DFT results

r2SCAN gives a B–Li defect pair (B_{Ga}–Li_{Ga}) in GaN (charge -2, C1 symmetry, local vibrational mode: the 3rd highest of 8 found about its light atoms, in a phonon gap) (remark: further local modes may be missing) a share of the mode's kinetic energy (on the defect's B) of 0.26, a share of the mode's kinetic energy (on an N 1.70 Å from the defect's B) of 0.22, a share of the mode's kinetic energy (on an N 1.55 Å from the defect's B) of 0.14, a share of the mode's kinetic energy (on an N 1.72 Å from the defect's B) of 0.13, a share of the mode's kinetic energy (on an N 1.69 Å from the defect's B) of 0.04 and a share of the mode's kinetic energy (on a nearby Li) of 0.03.